{"formula": "BaMgCu", "sg": "P4/nmm", "case": "in the BaMgAu lattice", "xc": "r2SCAN+rVV10+SOC", "remark": "doubtful: it relaxed to a cell whose proportions differ from the given one's by over 8%", "theoretical band gap [eV]": 0.00}
{"formula": "Sr2ScTaO6", "sg": "P4/mmm", "case": "in the Ba2ScTaO6 lattice", "xc": "HSEsol", "theoretical band gap [eV]": 4.44}
{"formula": "ordered Ga0.75Al0.25As0.75Sb0.25", "sg": "Amm2", "xc": "r2SCAN0", "remark": "doubtful: differences from other cells or methods may come from unequal k-meshes, smearings or other settings", "theoretical band gap [eV]": 1.90}
{"formula": "Sn2SeS3", "sg": "R-3m", "case": "+1.2% biaxial strain in the (0001) plane", "xc": "DD-r2SCANH", "theoretical band gap [eV]": 1.85}
{"formula": "Sr2AlNbO6", "sg": "I4/m", "xc": "BEEF-vdW", "remark": "doubtful", "theoretical band gap [eV]": 3.03}
{"formula": "ZnAlAsS", "sg": "R3m", "case": "-3.6% biaxial strain in the (0001) plane, other dimensions held", "xc": "HSE06 hybrid DFT", "theoretical band gap [eV]": 2.32}
{"formula": "ordered W0.75Mo0.25S1.25Se0.75", "sg": "P3m1", "case": "[11-20] axis strained uniaxially by -0.8%", "xc": "GFN1-xTB (tight binding)", "remark": "doubtful: it relaxed to a cell whose proportions differ from the given one's by over 8%", "theoretical band gap [eV]": 1.00}
{"formula": "HfSn2PtS8", "sg": "C2/m", "xc": "GLLB-SC", "theoretical band gap [eV]": 1.52}
{"formula": "wurtzite CdO", "sg": "P63mc", "case": "[1-100] axis strained uniaxially by -1%", "xc": "PBE0", "theoretical band gap [eV]": 1.75, "experiment": "CdO (Fm-3m): optical gap 2.29 eV (polycrystal, direct, Burstein-shifted, electron concentration 0.9 to 1.6e20 cm-3, photocurrent quantum yield spectra)"}
{"formula": "ScBiO4", "sg": "C2/c", "case": "in the YBiO4 lattice", "xc": "DFT (PBEsol)", "theoretical band gap [eV]": 0.62}
{"formula": "ordered Sr0.5Ca0.5N2", "sg": "C2", "xc": "HSE06 hybrid DFT", "theoretical band gap [eV]": 0.00}
{"formula": "InAlAsSb", "sg": "Pmm2", "case": "-3.6% biaxial strain in the (100) plane, other dimensions held", "xc": "r2SCAN0", "theoretical band gap [eV]": 2.02}
{"formula": "ZrIn3", "sg": "I4/mmm", "case": "-1.2% isotropic strain within the (001) plane", "xc": "MS-PBEl", "theoretical band gap [eV]": 0.00}
{"formula": "AuGa2", "sg": "Ibam", "xc": "HSE06 hybrid DFT", "theoretical band gap [eV]": 0.00, "experiment": "AuGa2 (CaF2 type, Fm-3m): band gap 0 eV (a metal, no gap)"}
{"formula": "ordered Sn0.5Si0.5O2", "sg": "Pnc2", "xc": "HSE06 hybrid DFT", "theoretical band gap [eV]": 4.55}
{"formula": "BiInTe3", "sg": "P21/m", "xc": "optB86b-vdW", "theoretical band gap [eV]": 0.38}